compound & symmetry & case & method & remark & result \\
\hline
gas-phase oxidative addition Rh(MeCp) + CH4 → RhH(MeCp)(CH3) & - & - & PBE0-D3(BJ)//ωB97X-D3(BJ) & the same calculation in ωB97M-V missed its lab check on transition metals' reaction enthalpies & ΔH of reaction at 298 K -62.6 kJ/mol \\
bare α-Al2O3(0001) & - & surface O atom (bonded to 5 Al; 2.2 Å below the adsorbate-free surface's top heavy atom; one of 2 alike) beside reacted SiCl2 (split into Si (on O) and 2 × Cl (on Al)), coverage 0.73 per nm² & r²SCAN on r²SCAN+rVV10 geometries & other products may be lower & ground-state Bader charge of O -1.70 e; final-state partial charge on O from Bader analysis, including the charge of the core hole -0.99 e; initial-state ΔBE(O 1s) range across like atoms (max − min) 0.19 eV \\
HfZrO4 & Pc & La on Hf's site next to W on Hf's site, an ordered alloy, in its lowest form at each charge & HSE06 & the supercell may bias an open shell's anisotropy; not checked against measurements & lowest eigenvalue of the elastic dipole tensor in charge state 0 (positive for lattice expansion) 9.8 eV; middle principal value of the elastic dipole tensor P_ij at q = 0 (positive = expands the crystal) 13.1 eV; largest principal value of the elastic dipole tensor in charge state 0 (positive for lattice expansion) 17.3 eV \\
GeSe glass & - & reaction Ge-Ge + HCl → Ge-Cl + H-Ge of one molecule with one Ge-Ge bond, at one 2.6 Å bond picked for a low transition state, with the attacked Ge bonded to 3 Se and 1 Ge, and the leaving Ge to 2 Se and 1 Ge at angles of 92° and 93° to the bond, before the molecule comes & r²SCAN+rVV10 & a learned potential made the glass & Bader charge on Ge at the site of attack 0.67 e; net Bader charge on the departing Ge 0.60 e \\